We ran harmonic transition-state theory on RPBE//rev-vdW-DF2 on bond cleavage in CH₃OH* to yield CH₂OH* and H* on Rh(111) with an acetylacetonate adlayer of 1.9 ligands nm⁻² (1.57 nm² cell, acac: acetylacetonate) (remark: the barrier may be too high, as the path starts above the reactants' lowest state) and found that its lg(k_fwd/s⁻¹) at 200 °C is 6.1, its lg(k_fwd/s⁻¹) at 300 °C is 7.3, its lg(k_fwd/s⁻¹) at 400 °C is 8.2 and its log10 of the reverse rate constant in s⁻¹ at 300 °C, per site at unit coverages is 10.5.
When the reaction Al(CH3CH(CH2)CH3)F2* → AlF2* + CH3CH(CH2)CH3* on Al-terminated NiAl(100) is calculated with harmonic transition-state theory on rev-vdW-DF2 (remark: this method missed its lab check on barriers), the lg(k_fwd/s⁻¹) at 200 °C is 5.3, the lg(k_fwd/s⁻¹) at 300 °C is 6.6, the lg(k_fwd/s⁻¹) at 400 °C is 7.5, the log10 of the reverse rate constant in s⁻¹ at 300 °C, per site at unit coverages is 6.2 and the common logarithm of the reaction probability per molecule striking the surface from the gas at 300 °C is 0.0.
We ran harmonic transition-state theory on optB88-vdW//rev-vdW-DF2 on the elementary step IrF₆* → IrF₅* + F* on Si-covered Ir(211) with 3.7 preadsorbed Si atoms per nm² (1.09 nm² surface supercell) (remark: the same calculation in rev-vdW-DF2 missed its lab check on clean surfaces' barriers; it may split as it lands; may be too fast, as any rise to the separated fragments isn't counted; further bonds break past the saddle) and found that its lg(k_fwd/s⁻¹) at 200 °C is 12.6, its lg(k_fwd/s⁻¹) at 300 °C is 12.6 and its lg(k_fwd/s⁻¹) at 400 °C is 12.6.
When decomposition of adsorbed Ru(CO)₅ to adsorbed Ru(CO)₄ and adsorbed CO on Ru(0001) with 5.0 preadsorbed O atoms per nm² (1.59 nm² surface supercell) is calculated with harmonic transition-state theory on RPBE//rev-vdW-DF2 (remark: a ligand is bound by another atom than usual; an adsorbed state may be short-lived; may be too fast, as any rise to the separated fragments isn't counted), the lg(k_fwd/s⁻¹) at 200 °C is 13.0, the lg(k_fwd/s⁻¹) at 300 °C is 13.0 and the lg(k_fwd/s⁻¹) at 400 °C is 13.0.
When the reaction MoO2Cl2* → MoOCl2* + O* on Si-terminated tetragonal MoSi2(112) precovered with 4.0 N(CH3)2 per nm² (1.24 nm² cell) is calculated with harmonic transition-state theory on optB88-vdW//rev-vdW-DF2 (remark: the same calculation in rev-vdW-DF2 missed its lab check on clean surfaces' barriers; the surface itself rearranges; it may split as it lands; may be too fast, as any rise to the separated fragments isn't counted), the lg(k_fwd/s⁻¹) at 200 °C is 10.1, the lg(k_fwd/s⁻¹) at 300 °C is 10.6 and the lg(k_fwd/s⁻¹) at 400 °C is 11.0.
We ran harmonic transition-state theory on optB88-vdW//rev-vdW-DF2 on the elementary step MoO₂I₂* → MoO₂I* + I* on Al-covered Mo(110) with 14.3 preadsorbed Al atoms per nm² (1.12 nm² surface supercell) (remark: the same calculation in rev-vdW-DF2 missed its lab check on clean surfaces' barriers; it may split as it lands; may be too fast, as any rise to the separated fragments isn't counted) and found that its lg(k_fwd/s⁻¹) at 200 °C is 7.9, its lg(k_fwd/s⁻¹) at 300 °C is 8.6 and its lg(k_fwd/s⁻¹) at 400 °C is 9.1.
When the reaction Ni(iPr-dad)* → Ni(CH3CH(CH3)NCHCHNC(CH3)CH3)* + H* on Ni/Si-terminated NiSi(010) (axes b < a < c) (iPr-dad: 1,4-diisopropyl-1,4-diazabutadiene) is calculated with harmonic transition-state theory on rev-vdW-DF2 (remark: this method missed its lab check on barriers; the surface itself rearranges), the lg(k_fwd/s⁻¹) at 200 °C is 7.0, the lg(k_fwd/s⁻¹) at 300 °C is 7.9 and the lg(k_fwd/s⁻¹) at 400 °C is 8.6.
When SiH₄* → SiH₃* + H* on the Si-terminated NiSi₂(111) surface with 5.2 CH₂CHCH₂/nm² preadsorbed (1.15 nm² surface supercell) is calculated with harmonic transition-state theory on optB88-vdW//rev-vdW-DF2 (remark: the same calculation in rev-vdW-DF2 missed its lab check on clean surfaces' barriers; the surface itself rearranges; the layer has a lower arrangement that the search missed; the search may have missed a lower arrangement of the layer), the lg(k_fwd/s⁻¹) at 200 °C is -5.1, the lg(k_fwd/s⁻¹) at 300 °C is -2.5, the lg(k_fwd/s⁻¹) at 400 °C is -0.6 and the log10 of the reverse rate constant in s⁻¹ at 300 °C, per site at unit coverages is -3.9.
When the reaction Al(C2H5)2(acac)* → Al(C2H5)(acac)* + C2H5* on Al/Cu-terminated θ-CuAl2(101) (acac: acetylacetonate) is calculated with harmonic transition-state theory on rev-vdW-DF2 (remark: this method missed its lab check on barriers; the saddle has no imaginary mode on a rigid slab; the surface itself rearranges; the barrier may be too low, as DFT didn't follow the whole path; the barrier may be far too high, as the path may not begin at the reactant's lowest pose), the lg(k_fwd/s⁻¹) at 200 °C is 1.7, the lg(k_fwd/s⁻¹) at 300 °C is 3.5, the lg(k_fwd/s⁻¹) at 400 °C is 4.8, the log10 of the reverse rate constant in s⁻¹ at 300 °C, per site at unit coverages is -1.8 and the common logarithm of the reaction probability per molecule striking the surface from the gas at 300 °C is -6.2.
When breakdown of CH₃N(CH)CH₂ already adsorbed on platinum (111) into CH₃NCH₂* and CH* is calculated with harmonic transition-state theory on rev-vdW-DF2 (remark: this method missed its lab check on barriers), the lg(k_fwd/s⁻¹) at 200 °C is -0.1, the lg(k_fwd/s⁻¹) at 300 °C is 2.2, the lg(k_fwd/s⁻¹) at 400 °C is 3.8 and the log10 of the reverse rate constant in s⁻¹ at 300 °C, per site at unit coverages is 1.0.
When the reaction Ru(dmbd)(CO)3* → Ru(dmbd)(CO)2* + CO* on Al-terminated RuAl(100) precovered with 16.1 H per nm² (1.61 nm² cell, dmbd: 2,3-dimethylbutadiene) is calculated with harmonic transition-state theory on rev-vdW-DF2 (remark: this method missed its lab check on clean surfaces' barriers; the barrier may be too high, as the path starts above the reactants' lowest state; the saddle has no imaginary mode on a rigid slab; may be too fast, as any rise to the separated fragments isn't counted), the lg(k_fwd/s⁻¹) at 200 °C is 3.8, the lg(k_fwd/s⁻¹) at 300 °C is 5.4, the lg(k_fwd/s⁻¹) at 400 °C is 6.4 and the decadic logarithm of the reactive sticking coefficient at 300 °C in the absence of blocking by the layer is 0.0.
We ran harmonic transition-state theory on rev-vdW-DF2 on the reaction Hf(CH3O)(MeCp)2N* + H* → Hf(MeCp)2N* + CH3OH* on Hf/N-terminated HfN(100) (remark: this method missed its lab check on barriers; a much lower path may exist) and found that its 200 °C forward rate constant per site at unit coverages, log10(k/s⁻¹) is -15.6, its 300 °C forward rate constant per site at unit coverages, log10(k/s⁻¹) is -10.6 and its 400 °C forward rate constant per site at unit coverages, log10(k/s⁻¹) is -7.1.
When bond scission in SiBr₃Cl* yielding SiBr₂Cl* + Br* on Si-terminated HfSi(210) (axes chosen so that b < c < a) is calculated with harmonic transition-state theory on RPBE//rev-vdW-DF2 (remark: the reactant is unbound in this method, so this means little), the lg(k_fwd/s⁻¹) at 200 °C is 10.3, the lg(k_fwd/s⁻¹) at 300 °C is 10.7 and the lg(k_fwd/s⁻¹) at 400 °C is 11.0.
We ran harmonic transition-state theory on optB88-vdW//rev-vdW-DF2 on cleavage of adsorbed cyclo[CH(SiCl)CHCHCHCH] into adsorbed cyclopentadienyl and adsorbed SiCl on the mixed Si/Ti-terminated Ti₅Si₃(0001) surface (remark: the same calculation in rev-vdW-DF2 missed its lab check on barriers; the program warned about an electronic state; only an estimate, as no saddle converged) and found that its lg(k_fwd/s⁻¹) at 200 °C is 13.0, its lg(k_fwd/s⁻¹) at 300 °C is 13.1, its lg(k_fwd/s⁻¹) at 400 °C is 13.1 and its log10 of the reverse rate constant in s⁻¹ at 300 °C, per site at unit coverages is 3.3.
When the surface reaction CHCHCCHC* → CHCHCCC* + H* over η2-CuAl(001) (Al/Cu termination, b < c < a setting) is calculated with harmonic transition-state theory on rev-vdW-DF2 (remark: this method missed its lab check on barriers), the lg(k_fwd/s⁻¹) at 200 °C is -1.6, the lg(k_fwd/s⁻¹) at 300 °C is 1.0, the lg(k_fwd/s⁻¹) at 400 °C is 2.9 and the log10 of the reverse rate constant in s⁻¹ at 300 °C, per site at unit coverages is 3.3.
When the reaction Ti(N(CH3)2)2Cl2* → Ti(N(CH3)2)Cl2* + N(CH3)2* on Si-terminated C54-TiSi2(111) precovered with 5.1 I per nm² (1.36 nm² cell) is calculated with harmonic transition-state theory on RPBE//rev-vdW-DF2 (remark: the surface itself rearranges; only an estimate, as no saddle converged; may be too fast, as any rise to the separated fragments isn't counted; the reactant is unbound in this method, so this means little), the lg(k_fwd/s⁻¹) at 200 °C is -6.1, the lg(k_fwd/s⁻¹) at 300 °C is -3.1 and the lg(k_fwd/s⁻¹) at 400 °C is -1.0.